Simulation summary

According to r2SCAN, Ga-doped tetragonal (P42/nmc) ZrO₂ with Ga on 6.25% of cation sites and compensating vacancies on 1.56% of O sites (Zr₃₀Ga₂O₆₃ SQS supercell, one configuration, matched to the polar phase's (111) plane at -2% biaxial strain, own lowest-energy orientation) (remark: the same calculation in r2SCAN+rVV10 missed its lab check; the tetragonal cell has distorted in this method) has an energy relative to the antipolar Pbca film of -32.3 meV per formula unit.